DFT results

formula & space group & system & method & remark & substitution energy [eV] \\
\hline
ScTaGa & P4/nmm & Sn substituting for Ga, 1 in 8 & PET-OMat-S (machine-learned potential) & - & -0.06 \\
wurtz-stannite MgCu$_{2}$SiS$_{4}$ & - & Pd substitutional on Si (PdSi), 1 in 4 & TM & doubtful: it includes the strain energy of another functional's geometry & 2.91 \\
SrAgO$_{2}$ & P4/mmm, #123 & Au substitutional on Ag (AuAg), 1 in 8 & r²SCAN & - & -0.08 \\
lanthanum aluminate & Imma, #74 & In substitutional on Al (InAl), 1 in 12 & r2SCAN+SOC & - & 5.34 \\